Simulation summary

1. CaAuZn2Ge [I4mm]: DFT-PBEsol near-Fermi-level density of states (DOS, window half-width ≈ 0.2 eV) 0.333 states/eV per atom